Calculated properties

Task: estimate the r2SCAN result for a Zn atom (bonded to 5 O; 2.51 Å from the defect) at interstitial H (charge +1; as a hydroxyl; nearest metals Ga at 2.4 Å, Zn at 2.5 Å, Zn at 2.7 Å, Zn at 2.8 Å and Ga at 3.0 Å) in amorphous InGaZnO4 (remark: not checked against measurements; a learned potential made the glass; without the cell's charged background, about 0.2 eV higher per unit of positive charge; with the core hole its sign may differ).
Answer: initial-state Zn 1s binding-energy shift (relative to its element's mean in the defect-free film) -0.01 eV and initial-state Zn 1s binding-energy shift (relative to the same atom without the defect) 0.13 eV